DFT results

Within HSE06, matlockite-type BaFI [P4/nmm] is found to have a theoretical min. direct gap of 4.910 eV.

Within HSE06@PBE, KSe$_{3}$Br [R3m, #160] is found to have a theoretical min. direct gap of 2.184 eV.